DFT results

Calculations on RuCuAl<sub>12</sub> [Amm2] (at a pressure of 2.5 GPa) with DFT (PBE) yield a V/N of 16 Å^3/atom.
Calculations on IrCu<sub>2</sub> [P-3m1] (-1.5% (0001) biaxial strain) with DFT (PBEsol) (remark: doubtful) yield a ⟨v<sub>F</sub>⟩ of 4.819 10⁵ m/s and an average in-plane normal stress (+ tensile, − compressive) of -8.206 GPa.
Calculations on Au3In4Sn2 [P-3m1] (+1.5% uniaxial strain along [0001]) with PET-OMat-S (machine-learned potential) yield a strain energy per atom of 0.633 meV/atom and a uniaxial normal stress (compression negative) of 0.546 GPa.
Calculations on PtZnSeTe [P4/mmm] (uniaxial strain ε = -1.2% along [110]) with DFT (PBEsol) yield a V/N of 20 Å^3/atom.